ordered Zn₀.₅Hg₀.₅S in P4̄m2 | DFT-r2SCAN (remark: doubtful: it includes the strain energy of another functional's geometry) | energy of mixing from ZnS and HgS in the F-43m structure: 20.28 meV/atom